[PBEsol ΔSCF on r2SCAN+rVV10 geometries] OH-terminated amorphous HfO2 (6.7 OH nm⁻²), Si atom (in SiH3; bonded to 3 H, and to O of the surface) of reacted SiH3Cl (split into SiH3 (on O) and Cl (on Hf)), coverage 0.84 × 10¹⁴ cm⁻² (remark: its lab check passed, but had no case like this; one small patch, and a learned potential made the glass; other products may be lower): Si 2p3/2 core-level binding energy (CLBE, from the surface's pre-adsorption vacuum level, aligned to one measured peak) = 105.74 eV
[LAK on r2SCAN geometries] Ga-Zn-O in the amorphous phase (Ga:Zn at. ratio 5:1), Ga atom (neighbours O at 1.84, 1.86 and 1.89 Å; H at 1.58 Å; nearest metal Ga at 2.77 Å; 1.58 Å from the defect) at an O vacancy with one H 2.4 Å away (charge -1; as H on metal; the missing O was bonded to 2 Ga and 1 Zn; the metals nearest to the vacant site are Ga at 1.5 Å, Zn at 1.7 Å, Ga at 2.1 Å, Ga at 2.6 Å and Ga at 2.9 Å) (remark: such values missed their lab check; a learned potential made the glass; metals trap two of the electrons): ⁷¹Ga C_Q = 13.0 MHz, asymmetry ηQ of the quadrupole coupling tensor = 0.43
[RPBE on r2SCAN geometries] added B atom in a-W50Si20N30, seeded in the largest open-volume sites and relaxed, site-averaged (remark: not checked against measurements; a learned potential made the glass; the glass settled further at some sites): solution energy relative to bulk B = 0.17 eV
[LDA + Kubo-Greenwood on PBEsol geometries] Al3Zr in I4/mmm, randomly placed interstitial F atoms, D023 structure, 5.8 per 100 lattice sites, atoms at rest, averaged over directions (remark: not checked against measurements): residual (zero-temperature) resistivity = 93.5 μΩ cm, ρ_res/c (c = defect concentration) = 16 μΩ cm per % of sites
[r2SCAN meta-GGA] N on O's site near the interface of monoclinic HfO2(001) on amorphous SiO2, site 0.5 Å deep in the monoclinic HfO2 layer from interface 2, with 2 Hf and 1 Si as bonding partners (remark: one site in one model; involves a charge at which the stack's own anions bond to each other; the same calculation in HSE06 missed its lab check): height of the +2/+1 charge-state transition level above the valence band maximum of monoclinic HfO2 = 0.30 eV, height of the +1/0 charge-state transition level above the valence band maximum of monoclinic HfO2 = 0.10 eV
[BEEF-vdW on rev-vdW-DF2 geometries] clean Cu(100), ordered monolayer of C6H6O (R-OH → RO* + ½ H2, R = phenyl) (remark: not checked against measurements; a small difference, which magnifies errors): ΔE_rxn per additional molecule for a coverage change from 3.94 to 4.51 nm⁻² (exothermic if negative) = -0.5 eV, ΔE_rxn per additional molecule for a coverage change from 4.51 to 5.26 nm⁻² (exothermic if negative) = 0.6 eV
[HSE06 on r2SCAN+rVV10 geometries] nonpolar orthorhombic Pbcn Hf0.5Zr0.5O2 co-doped with 6.25% La on the cation sublattice and 3.12% Cl on the anion sublattice, cell and ions relaxed to zero stress, single Hf15Zr15La2O62Cl2 SQS cell (remark: not checked against measurements): calculated band gap (counting any defect levels) = 5.75 eV
[rev-vdW-DF2//r2SCAN+rVV10] S-covered Nb(110) at a coverage of 13.0 S atoms/nm², starting from the clean surface, reaction 1/2 S2(g) → S(surface), 0.92 nm² surface cell (remark: r2SCAN+rVV10 missed its lab check; a rebuilt layer, which a real surface needn't reach): avg. reaction energy, zero to current coverage = -3.28 eV, average ΔE of reaction over the coverage range from 9.8 per nm² to the present coverage = -2.58 eV
[r2SCAN meta-GGA] Cl diffusion in bulk fcc Rh (remark: this method missed its lab check): relative energy of substitutional Cl, referenced to the most stable Cl state there = 0.00 eV, ΔE(Cl_Rh–V_Rh) vs. the lowest-energy Cl configuration there = 0.44 eV, energy penalty for Cl as an interstitial or interstitialcy relative to its most stable state there = 2.51 eV
[r2SCAN+rVV10] adsorbed niobium cluster of 5 atoms on clean distorted cubic TaN(100), adsorbed without reacting with the surface (remark: this method missed its lab check; rests on an intact structure that is metastable against reacting with the surface; the slab's magnetism may be an artefact; a soft, vacancy-free slab, unlike the real crystal): energy of the heaped or upright form relative to the flat-lying form = 0.44 eV
[PBEsol on HSE06 geometries] 4H-SiC, P_Si–Sc_Si center, 4H polytype, charge +1, spin 1/2, on the quasi-cubic site of Si and the quasi-cubic site of Si, about C1 symmetry, nucleus: C with 4 Si at 1.88 to 1.90 Å, 2.8 Å from the atom with the most spin: A_iso(¹³C) = 5.33 MHz, axial component b of the carbon-13 hyperfine tensor (A∥ = a + 2b) = 7.71 MHz, spin density integrated over the atom's Voronoi cell = 0.070 electrons
[DD-PBE0 on HSE06 geometries] GaN, Fe_Ga–P_N center, charge +1, spin 2, about C3v symmetry, nucleus: Ga with 4 N at 1.94 to 1.99 Å, 4.76 Å from the atom with the most spin (remark: may be spin-contaminated): ⁶⁹Ga quadrupole coupling constant = 11.4 MHz, spin density integrated over the atom's Voronoi cell = 0.002 electrons
[rev-vdW-DF2//r2SCAN+rVV10] hydroxylated monoclinic ZrO2(001), with 7.5 bridging OH per nm², after replacing 7.5 OH per nm² by F, reaction OH(surface) + HF(g) → F(surface) + H2O(g), 1.07 nm² cell (remark: not checked against measurements): avg. reaction energy, zero to current coverage = -0.38 eV, average ΔE of reaction over the coverage range from 5.6 per nm² to the present coverage = -0.34 eV
[ωB97M-V/C-PCM//B3LYP-D4] Si-Cl scission by HF2⁻ (aq., Si(SiH3)3-Cl cluster for post-halogen-etch Si), no additional explicit H2O molecules, 1 mol/L etchant, associative route (remark: this method missed its lab check; with so few waters the separated reactants lie too high, so the etchant seems too reactive): ΔGRC relative to isolated reactants (T = 25 °C) = 25.5 kJ mol⁻¹, G(adduct intermediate) − G(separated reactants) at 25 °C = -28.8 kJ mol⁻¹, ΔG(separated reactants → product complex) at 25 °C = -41.2 kJ mol⁻¹
[r2SCAN+rVV10//rev-vdW-DF2] reaction Cu(dmap)2* → Cu(dmap)* + dmap* on Al-terminated θ-CuAl2(001) precovered with 2.7 C2H5 per nm², 1.83 nm² cell, dmap: 1-dimethylamino-2-propoxide (remark: the same calculation in rev-vdW-DF2 missed its lab check on clean surfaces' barriers; the saddle has no imaginary mode on a rigid slab; the surface itself rearranges): Ea,app (from the gas-phase reactant) = -5.08 eV
[transition-state theory on RPBE//r2SCAN+rVV10] Ge(100)-(2×1), with one H on each dimer atom, etch step (*Ge)2(*GeH)Ge• + NF3(g) → (*Ge)2(*GeH)GeF + NF2(g) (the dangling bond taking F from NF3), 1.28 nm² cell (remark: r2SCAN+rVV10 missed its lab check on barriers; semilocal DFT tends to lower or remove radicals' barriers): common logarithm of the rate in s⁻¹ per empty site for crossing the barrier from the gas at 1 Torr and 25 °C = -0.1, common logarithm of the rate in s⁻¹ per empty site for crossing the barrier from the gas at 1 Torr and 250 °C = 1.3, common logarithm of the rate in s⁻¹ per empty site for crossing the barrier from the gas at 1 Torr and 600 °C = 2.3
[LAK on r2SCAN geometries] MgZnO2 (Pmc21) with Ga on 6.25% of the Mg sites (1.3×10²¹ cm⁻³), ordered alloy, periodic array of neutral dopants, at the undoped r2SCAN lattice, no spin-orbit coupling (remark: not checked against measurements): height of the Fermi level above the conduction band bottom for rigid-band doping of the pure crystal to the same free-electron density = 1.084 eV, rigid-band density of states at the Fermi level of the undoped host at the same electron concentration = 2.3e+21 per eV per cm³
[HISS] antiferrodistortive TiSrO3, point defect Ni_Ti, total spin moment of 0 μB in the 0 charge state and 1 μB in the -1 charge state (remark: one charge is never the lowest (negative U); depends on the cell's size; may include a distortion of the host itself; such values missed their lab check): classical (Franck-Condon) emission energy for radiative electron capture at charge 0 = 1.63 eV, vertical optical ionization energy, hole to the valence band, initial charge state 0 = 2.43 eV
[HISS] an O vacancy with added 2 F near the interface of amorphous Al2O3 on β-Ga2O3(-201), 1.1 Å into the β-Ga2O3 from interface 1 (remark: one site in one model; includes a wider rearrangement of the stack; not checked against measurements): passivation reaction energy (negative if exothermic) exchanging atoms with F2 molecules (Fermi level at mid-gap of β-Ga2O3) = -5.71 eV, passivation reaction energy (negative if exothermic) from 2 HF, releasing H2 (Fermi level at mid-gap of β-Ga2O3) = 0.38 eV
[r2SCAN on HSE06 geometries] GaAs, As_Ga–H_i center, charge 0, spin 1/2, about C3v symmetry, nucleus: As with 3 Ga at 2.43 Å, 4.06 Å from the atom with the most spin (remark: this charge is never the stable one; the isotropic part lacks core polarization; in a test radical the isotropic part was over 25% off the all-electron value): ⁷⁵As isotropic hyperfine coupling constant a_iso = 132 MHz, b(⁷⁵As) (anisotropic hf term, A∥ = a + 2b) = 22.0 MHz
[HSE06-D3(BJ)//r2SCAN+rVV10] ZnF2(101) slab, reaction Zn* + 2 F* + 2 Sn(acac)2(g) → Zn vacancy + Zn(acac)2(g) + 2 SnF(acac)(g) at a top Zn atom (originally bonded to 5 F), 1.32 nm² surface cell (remark: r2SCAN+rVV10 missed its lab check on which materials etch): overall ΔE per removed atom = 1.93 eV
[LAK on r2SCAN+rVV10 geometries] 2H-WSe2 (P63/mmc) with V on 4.17% of the W sites (6.7×10²⁰ cm⁻³), bulk layered crystal, periodic array of neutral dopants, at the undoped r2SCAN+rVV10 lattice, no spin-orbit coupling (remark: the same calculation in HSE06 missed its lab check): conductivity effective mass of the undoped host with the same number of holes in the rigid-band model = 0.829 m₀, unscreened free-carrier plasma energy from rigid emptying of the undoped host's valence bands to the same hole concentration = 1.06 eV
[ωB97M-V/SMD//B3LYP-D4] INT2, aqueous Si–N bond cleavage of silicon nitride cluster SiF3–NHSiH3 by F⁻, 4 further explicit waters, etchant at 1 mol/L, associative path; at this point: adduct: Wiberg bond index (WBI) for the Si-N bond to the departing group = 0.61, IAO partial charge of the central Si = 1.94 e, intrinsic atomic orbital (IAO) charge of the departing nitrogen = -1.17 e, Wiberg bond index (WBI) for the new Si-O bond = 0.38
[HSE06 on r2SCAN geometries] amorphous InGaZnO_x (In/Ga/Zn molar ratio 2/1/3), Ga atom (bonded to 4 O at 1.84 to 1.91 Å), quenched sample no. 7, free of defects (remark: such values missed their lab check; a learned potential made the glass): ⁷¹Ga C_Q = 14.7 MHz